Computed values

## reaction Ru(C6H6)* → Ru(cyclo[CCHCHCHCHCH])* + H* on Ru(0001)
optB88-vdW//rev-vdW-DF2 results
remark: the same calculation in rev-vdW-DF2 missed its lab check
forward activation barrier from the adsorbed reactant: 1.27 eV

## electron-induced dipolar dissociation of gaseous NbH₄ into H⁻ and NbH₃⁺
CCSD(T)//ωB97X-D3(BJ) results
remark: not checked against measurements
thermodynamic threshold (T = 0 K): 10.06 eV

## the 180° domain wall on (11-20) in wurtzite Al0.917Y0.083N, the armchair inversion boundary, one random arrangement of 240 sites
r²SCAN+rVV10 results
Al mean bond length (domain interior): 1.901 Å
Y mean bond length (domain interior): 2.200 Å
average bond length of Al at the domain wall: 1.894 Å
average bond length of Y at the domain wall: 2.234 Å

## a free-standing (110) film of 6 cation layers cut from tetragonal (P42/nmc) Hf0.5Zr0.5O2, indexed on a 3.6 × 3.6 × 5.2 Å cell, Hf and Zr in alternate planes, with 4 H2O taken up on each face per 26 Å² cell
r²SCAN+rVV10 results
remark: not checked against measurements
cation sublattice layer spacing L1–L2 (L1 at the surface, both faces averaged): 2.533 Å
cation sublattice layer spacing L2–L3 (L1 at the surface, both faces averaged): 2.525 Å
cation sublattice layer spacing L3–L4 (L1 at the surface, both faces averaged): 2.535 Å

## Si nitride Si-N scission by HF (Si(NH₂)₂(OH)-N(SiH₃)₂ cluster, aqueous phase), 3 further explicit waters, etchant at 1 mol/L, an alternative to the lowest path found, associative path
r²SCAN-D4/SMD//B3LYP-D4 results
remark: this method missed its lab check; ωB97M-V's Si-N barriers are far below those from measured etch rates
ΔG‡(25 °C, largest rise from reactants or any earlier minimum): 79.9 kJ mol⁻¹

## (2×1)-reconstructed Si(100) carrying one Cl on every dimer atom, etch step (*Ge)SiCl3 + *Ge-Cl → *Ge-*Ge + SiCl4(g) (SiCl4 leaving, with a neighbour's Cl; once the site has reacted with 2 Cl2; Ge in place of three of the site's Si neighbours), 1.18 nm² cell
r²SCAN+rVV10 results
remark: not checked against measurements; includes the strain of a crowded layer; other bonds change too
reaction energy to the adsorbed products, before desorption: -1.22 eV

## the aqueous cleavage of the Hf-O bond of Hf(OH)3-OHf(OH)3 (a cluster model of HfO2) by HO2⁻ (keeping its O-O bond), 3 further explicit waters, etchant at 1 mol/L, a path on which the metal first binds the new group
ωB97M-V/SMD//B3LYP-D4 results
remark: this method missed its lab check; the change with temperature is unreliable; the metal has fewer neighbors than in many solids, so may react far more easily than its film; the metal may hold too few waters; ωB97M-V's barriers on metals are below measured ones; forms with a further bridge, which can be much lower, were left out
ΔG‡(80 °C, largest rise from reactants or any earlier minimum): 61.1 kJ mol⁻¹
log10 of the per-bond transition state theory rate in s⁻¹ at 80 °C in 1 M etchant: 3.8

## cherepanovite (AsRh), r2SCAN structure, axes b < a < c
DFT (r2SCAN) results
specific Sharvin conductance, (001) plane: 0.433 ×10¹⁵ S/m²
specific Sharvin conductance, (100) plane: 0.280 ×10¹⁵ S/m²
specific Sharvin conductance, (010) plane: 0.362 ×10¹⁵ S/m²
specific Sharvin conductance, (110) plane: 0.350 ×10¹⁵ S/m²
specific Sharvin conductance, (101) plane: 0.362 ×10¹⁵ S/m²
specific Sharvin conductance, (011) plane: 0.392 ×10¹⁵ S/m²

## Si₂W (I4/mmm, No. 139), randomly placed interstitial H atoms, 5.8 per 100 lattice sites
LDA on PBEsol geometries results
electronic density of states at the Fermi energy, N(E_F): 0.19 states/(eV atom)

## clean AlN(11-20), reaction SiH4(g) → SiH3* + H* (dissociative adsorption; SiH3 goes to the N atom and H to the Al atom) at two bonded surface atoms (bare Al and bare N), 1.07 nm² cell
RPBE//r²SCAN+rVV10 results
remark: r2SCAN+rVV10 missed its lab check on barriers
activation barrier relative to the adsorbed state: 0.07 eV
saddle-point energy relative to the separated reactants: -0.07 eV
ΔE‡_rev: 0.81 eV

## MoOF₄_ads + Si(CH₃)₃_ads → MoOF₃_ads + SiF(CH₃)₃_ads over Mo(110)
RPBE//rev-vdW-DF2 results
remark: only an estimate, as no saddle converged
barrier height from the separately adsorbed reactants: 0.58 eV

## HCl-treated Al₂O₃(0001) (alpha phase, bare before treatment, 5.1 molecules adsorbed per nm²), removal of one surface atom as AlCl3(g), 1.37 nm² cell
HSE06//r²SCAN+rVV10 results
remark: not checked against measurements; an upper bound
ΔE_removal at the most favorable site found, with any ligands drawn from the surface: 5.22 eV

## the gas-phase ligand exchange NbF5 + Zn(C2H5)2 → Nb(C2H5)F4 + Zn(C2H5)F
collision-limit rate theory on ωB97M-V//ωB97X-D3(BJ) results
remark: not checked against measurements; no saddle was found, and the real rate may be far lower
base-10 logarithm of an upper bound on the probability of reaction per collision (100 °C, high-pressure limit): -4.1
base-10 logarithm of an upper bound on the probability of reaction per collision (200 °C, high-pressure limit): -3.1
base-10 logarithm of an upper bound on the probability of reaction per collision (300 °C, high-pressure limit): -2.5
base-10 logarithm of an upper bound on the probability of reaction per collision (400 °C, high-pressure limit): -2.0

## InP, Ru atom occupying an In lattice site (Ru_{In}), charge +1, no free-carrier scattering, 1e20 defects/cm³
PBEsol (partly with r²SCAN force constants) + T-matrix and Boltzmann transport results
remark: the same calculation in r2SCAN missed its lab check on dopants that give free carriers; the defect's scattering is probably a little low; from a small supercell, whose images affect the defect strongly
lattice thermal conductivity (LTC) at T = 200 K: 40.6 W m⁻¹ K⁻¹
lattice thermal conductivity (LTC) at T = 400 K: 20.9 W m⁻¹ K⁻¹
lattice thermal conductivity (LTC) at T = 600 K: 13.5 W m⁻¹ K⁻¹

## HBr adsorbed on hydroxylated monoclinic HfO₂(001) with 7.6 × 10¹⁴ bridging OH per cm², coverage 0.95 per nm², reacted: split into Br (on Hf) and H (on O), 1 Br-H bond opened
RPBE-D3//r²SCAN+rVV10 results
remark: not checked against measurements; other products may be lower
reactive adsorption energy E_ads vs. gas-phase adsorbate (more negative = stronger binding): -1.35 eV

## Si dangling bond (backed by two Ge and one O) with added F near the interface of HfO2/SiO2 on Si0.75Ge0.25(001) strained to Si, 0.4 Å into the Si0.75Ge0.25 from interface 4, the lower (001) face of Si0.75Ge0.25 against SiO2
HISS results
remark: one site in one model; the site was built around H, so may be tight; a lower structure may be missing; not checked against measurements
binding energy with respect to atomic F (positive = exothermic binding), q = 0 → 0: 6.36 eV
energy cost of removing the bound F as a free atom with the Fermi energy at the valence band edge E_v of Si₀.₇₅Ge₀.₂₅: 6.30 eV
energy gain on capture of a neutral F atom from vacuum (Fermi level at the centre of the Si₀.₇₅Ge₀.₂₅ gap, positive if exothermic): 6.36 eV
F binding energy relative to the gas-phase atom (positive when bound, electron chemical potential at the Si₀.₇₅Ge₀.₂₅ CBM): 6.23 eV

## amorphous Si3N4, reaction Si-N + H2S → Si-SH + H-N of one molecule with one Si-N bond, at one 1.65 Å bond picked for a low transition state and for a low product, with the attacked Si bonded to 4 N, and the leaving N to 3 Si at angles of 118° and 132° to the bond
PBE0-D3(BJ) on r²SCAN+rVV10 geometries results
remark: a learned potential made the glass; the molecule splits at another bond first; the attacked bond doesn't fully break
calculated zone-center band gap of the reacted supercell: 4.80 eV

## CRe₂ (P6₃/mmc, No. 194), r2SCAN structure
r²SCAN + Boltzmann transport with a constant mean free path results
remark: not checked against measurements
orbital MR (B ⊥ I, Bλ = 100 T nm, three-axis average): 0.12 %
orbital MR (B ⊥ I, Bλ = 1000 T nm, three-axis average): 7.7 %
longitudinal orbital MR (three-axis average, field × mean free path = 100 T nm): 0.038 %
longitudinal orbital MR (three-axis average, field × mean free path = 1000 T nm): 2.5 %

## tetragonal (P42/nmc) phase of ZrO₂ doped with Mg on 3.12% of cation sites, with 1.56% of the O sites vacant for charge compensation, clamped to the polar phase's (001) plane at -2% biaxial strain, in its own lowest orientation, one quasi-random Zr31MgO63 cell
r²SCAN+rVV10 results
effective CN of Mg: 5.5
mean bond distance of Mg to its bonded neighbours: 2.106 Å
effective CN of Zr: 6.9
mean bond distance of Zr to its bonded neighbours: 2.148 Å
effective CN of O: 3.5
mean bond distance of O to its bonded neighbours: 2.148 Å

## amorphous mixed oxide of indium, gallium and zinc in the atomic proportions 1:2:1, Ga atom (bonded to 5 O; to 4 O without the defect; 2.06 Å from the defect) at an O vacancy (charge 0; the missing O was bonded to 1 In and 2 Ga; nearest metals In at 1.6 Å, Ga at 1.7 Å, Ga at 2.1 Å, Ga at 3.5 Å and Ga at 3.7 Å)
LAK on r²SCAN geometries results
remark: such values missed their lab check; a learned potential made the glass
⁷¹Ga quadrupolar coupling constant C_Q: 22.2 MHz

## gas-phase reaction e + HSCH₂CH₂SH → HSCHCH₂SH⁺ + H + 2e with rearrangement of the fragment ion, parent molecule: 1,2-ethanedithiol
CCSD(T)//ωB97X-D3(BJ) results
remark: not checked against measurements
thermodynamic threshold (T = 0 K): 10.88 eV

## amorphous organosilicate dielectric (SiCOH) with a CH₂ bridge fraction of 0.25 (model composition Si₃₂C₁₆O₄₈H₃₂), one H2O molecule, at one cell's lowest site, centred 2.22 Å from the nearest atom of the undisturbed glass, closest contact H to O 1.92 Å
r²SCAN on r²SCAN+rVV10 geometries results
remark: not checked against measurements; the glass is a bond-switching model
solution energy E_sol (gas-phase reference, negative = bound): -0.40 eV

## amorphous InGaZnO4 of low density (4.75 g/cm³), Ga atom (bonded to 4 O at 1.81 to 1.87 Å), defect-free, quenched sample 2
DFT (r2SCAN) results
remark: such values missed their lab check; a learned potential made the glass
⁷¹Ga quadrupolar coupling constant C_Q: 15.4 MHz
quadrupole asymmetry parameter η: 0.37

## Al(CH₃)₃Cl/Co(0001) adsorption system
rev-vdW-DF2 results
remark: this method missed its lab check; a bond is so stretched that an adsorbate may be little more than its pieces; some starts fell apart, so it may be short-lived
ΔE_f [Al(s), CH₄(g), HCl(g), H₂(g) reference]: -0.82 eV